Simulation summary

SrCu7O12 [Im-3] | r²SCAN | computed band gap 0.00 eV
MnHg3Se4 [P-43m], +1% biaxial strain in the (111) plane, other dimensions held | PBEsol+DMFT | largest lasting moment of a d shell in the paramagnet 4.511 μB | largest instantaneous moment of a d shell 4.554 μB